One triplet O2 molecule in Sc2O3 in non-crystalline form (at one cell's bottleneck, in a ring of 4 Sc and 4 O atoms, centred 1.84 Å from the nearest atom of the undisturbed glass, closest contact O to O 2.08 Å) was studied in r2SCAN+rVV10 (remark: not checked against measurements; a learned potential made the glass; bonds of the glass change; the search can miss sites where the gas takes an electron or reacts; for the intact gas, which may also react with the glass; the gas is partly an ion, which semilocal DFT favours; some of the gas's spin passes to the glass; a lower path may be missing), where its bottleneck energy of the easiest permeation path through the glass, relative to the permeant in vacuum equals 4.14 eV, its ETS − E_min for diffusion (TS: highest point of the easiest path through the glass, min: lowest-energy site) equals 2.78 eV and its ZPE correction to the activation energy of permeation equals 0.06 eV.
One HF molecule in amorphous GeSe2 (at one cell's bottleneck, centred 2.61 Å from the nearest atom of the undisturbed glass, closest contact H to Se 2.14 Å) was studied in PBE0-D3(BJ) on r2SCAN+rVV10 geometries (remark: not checked against measurements; a learned potential made the glass), where its bottleneck energy of the easiest permeation path through the glass, relative to the permeant in vacuum equals 0.05 eV and its ETS − E_min for diffusion (TS: highest point of the easiest path through the glass, min: lowest-energy site) equals 0.38 eV.
Within r2SCAN+rVV10, one Ar atom in amorphous InGaZnO4 (remark: not checked against measurements; a learned potential made the glass; in some cells the gas only turns or shifts at the saddle, or the barrier is only a lower bound for its path, or a lower path may be missing, or the top is approximate, as no saddle converged, or one of the path's saddles is unconfirmed, so the barrier may be too low) is found to have a median percolation barrier for permeation through 5 glass cells, each measured from the free gas of 4.10 eV, a gas permeation activation barrier with zero-point vibrational energy (free gas to the highest point on the easiest path through the amorphous matrix, median for 5 cells) of 4.13 eV, a median diffusion barrier over 5 cells (highest point on the lowest-barrier path through the glass, relative to the lowest-energy site) of 2.74 eV and an activation energy for diffusion with ZPE correction (peak of the most favourable route through the glass, measured from the lowest-energy site, median across 5 cells) of 2.73 eV.
Within r2SCAN+rVV10, one He atom in amorphous SiOₓ with x = 1.75 (modelled as Si40O70) (at one cell's bottleneck, in a ring of 7 Si and 7 O atoms, centred 2.07 Å from the nearest atom of the undisturbed glass, closest contact He to O 2.28 Å) (remark: not checked against measurements; the glass is a bond-switching model) is found to have a bottleneck energy of the easiest permeation path through the glass, relative to the permeant in vacuum of 0.37 eV and a ZPE correction to the activation energy of permeation of 0.05 eV.
One CO molecule in amorphous TiSi2O6 (at one cell's bottleneck, in a ring of 3 Ti, 4 Si and 7 O atoms, centred 2.13 Å from the nearest atom of the undisturbed glass, closest contact C to O 2.46 Å) was studied in PBE0-D3(BJ) on r2SCAN+rVV10 geometries (remark: not checked against measurements; a learned potential made the glass), where its bottleneck energy of the easiest permeation path through the glass, relative to the permeant in vacuum equals 1.12 eV.
One H2O molecule in hydrogenated amorphous silicon carbon nitride (SiCN:H) with 21 at.% H (model composition Si46N32C26H28) (at one cell's bottleneck, in a ring of 8 Si, 4 C and 4 N atoms, centred 1.68 Å from the nearest atom of the undisturbed glass, closest contact H to N 1.52 Å) was studied in r2SCAN on r2SCAN+rVV10 geometries (remark: not checked against measurements; the glass is a bond-switching model; for the intact gas, which may also react with the glass), where its bottleneck energy of the easiest permeation path through the glass, relative to the permeant in vacuum equals 0.83 eV and its ETS − E_min for diffusion (TS: highest point of the easiest path through the glass, min: lowest-energy site) equals 1.37 eV.
One N2 molecule in CaMgSi2O6 in non-crystalline form (at one cell's bottleneck, in a ring of 2 Ca, 1 Mg, 3 Si and 6 O atoms, centred 1.46 Å from the nearest atom of the undisturbed glass, closest contact N to O 2.38 Å) was studied in r2SCAN on r2SCAN+rVV10 geometries (remark: not checked against measurements; a learned potential made the glass; bonds of the glass change; a lower path may be missing), where its bottleneck energy of the easiest permeation path through the glass, relative to the permeant in vacuum equals 3.23 eV and its ETS − E_min for diffusion (TS: highest point of the easiest path through the glass, min: lowest-energy site) equals 2.32 eV.
Within PBE0-D3(BJ) on r2SCAN+rVV10 geometries, one H2O molecule in Nb2O5 in non-crystalline form (at one cell's bottleneck, in a ring of 8 Nb and 8 O atoms, centred 2.13 Å from the nearest atom of the undisturbed glass, closest contact H to O 1.68 Å) (remark: not checked against measurements; a learned potential made the glass; for the intact gas, which may also react with the glass; the energy may include a settling of the glass; a lower path may be missing) is found to have a bottleneck energy of the easiest permeation path through the glass, relative to the permeant in vacuum of 0.20 eV and an ETS − E_min for diffusion (TS: highest point of the easiest path through the glass, min: lowest-energy site) of 1.63 eV.
One triplet O2 molecule in amorphous Al3O3N was studied in rev-vdW-DF2 on r2SCAN+rVV10 geometries (remark: not checked against measurements; a learned potential made the glass; the search can miss sites where the gas takes an electron or reacts; for the intact gas, which may also react with the glass; may be too low, as a cell with no path isn't counted; in some cells the gas reacts beyond the saddle, or the gas is partly an ion, which semilocal DFT favours, or some of the gas's spin passes to the glass, or the barrier is only a lower bound for its path, or a lower path may be missing), where its median percolation barrier for permeation through 4 glass cells, each measured from the free gas equals 4.41 eV.
Within PBE0-D3(BJ) on r2SCAN+rVV10 geometries, one Kr atom in MgSiO3 in non-crystalline form (at one cell's bottleneck, in a ring of 4 Mg, 3 Si and 7 O atoms, centred 1.56 Å from the nearest atom of the undisturbed glass, closest contact Kr to O 2.58 Å) (remark: not checked against measurements; a learned potential made the glass; bonds of the glass change; a lower path may be missing) is found to have a bottleneck energy of the easiest permeation path through the glass, relative to the permeant in vacuum of 3.88 eV and an ETS − E_min for diffusion (TS: highest point of the easiest path through the glass, min: lowest-energy site) of 3.20 eV.
Within r2SCAN on r2SCAN+rVV10 geometries, one Kr atom in Y2Si2O7 in non-crystalline form (at one cell's bottleneck, in a ring of 4 Y, 3 Si and 7 O atoms, centred 0.24 Å from the nearest atom of the undisturbed glass, closest contact Kr to O 2.57 Å) (remark: not checked against measurements; a learned potential made the glass; bonds of the glass change; a lower path may be missing) is found to have a bottleneck energy of the easiest permeation path through the glass, relative to the permeant in vacuum of 4.89 eV and an ETS − E_min for diffusion (TS: highest point of the easiest path through the glass, min: lowest-energy site) of 3.94 eV.
Within PBE0-D3(BJ) on r2SCAN+rVV10 geometries, one Xe atom in GeS2 in non-crystalline form (at the limiting aperture of a single model cell, centered 2.1 Å from the closest atom of the undeformed glass, with a nearest contact of 3.35 Å from diffusant Xe to network S) (remark: not checked against measurements; a learned potential made the glass; bonds of the glass change; the top is approximate, as no saddle converged) is found to have a bottleneck energy of the easiest permeation path through the glass, relative to the permeant in vacuum of 0.74 eV and an ETS − E_min for diffusion (TS: highest point of the easiest path through the glass, min: lowest-energy site) of 1.01 eV.
Within PBE0-D3(BJ) on r2SCAN+rVV10 geometries, one Ar atom in HfAl2O5 in non-crystalline form (remark: not checked against measurements; a learned potential made the glass; in some cells the top is approximate, as no saddle converged, or one of the path's saddles is unconfirmed, so the barrier may be too low, or a lower path may be missing) is found to have a median percolation barrier for permeation through 5 glass cells, each measured from the free gas of 5.16 eV.
One triplet O2 molecule in amorphous Y2O3 was studied in r2SCAN on r2SCAN+rVV10 geometries (remark: not checked against measurements; a learned potential made the glass; the search can miss sites where the gas takes an electron or reacts; for the intact gas, which may also react with the glass; may be too low, as a cell with no path isn't counted; in some cells the gas reacts beyond the saddle, or the gas is partly an ion, which semilocal DFT favours, or some of the gas's spin passes to the glass, or a lower path may be missing, or the top is approximate, as no saddle converged, or counted from a lower form of the glass, or one of the path's saddles is unconfirmed, so the barrier may be too low, or the barrier is only a lower bound for its path), where its median percolation barrier for permeation through 3 glass cells, each measured from the free gas equals 2.82 eV.
Within r2SCAN on r2SCAN+rVV10 geometries, one Kr atom in SnO2 in non-crystalline form (at one cell's bottleneck, in a ring of 5 Sn and 5 O atoms, centred 1.64 Å from the nearest atom of the undisturbed glass, closest contact Kr to O 2.59 Å) (remark: not checked against measurements; a learned potential made the glass; bonds of the glass change) is found to have a bottleneck energy of the easiest permeation path through the glass, relative to the permeant in vacuum of 5.07 eV and an ETS − E_min for diffusion (TS: highest point of the easiest path through the glass, min: lowest-energy site) of 3.09 eV.
Within PBE0-D3(BJ) on r2SCAN+rVV10 geometries, one H2O molecule in amorphous MgAl2O4 (at one cell's bottleneck, centred 1.65 Å from the nearest atom of the undisturbed glass, closest contact H to O 1.27 Å) (remark: not checked against measurements; a learned potential made the glass; bonds of the glass change; for the intact gas, which may also react with the glass; the gas reacts beyond the saddle) is found to have a bottleneck energy of the easiest permeation path through the glass, relative to the permeant in vacuum of 1.92 eV and an ETS − E_min for diffusion (TS: highest point of the easiest path through the glass, min: lowest-energy site) of 2.36 eV.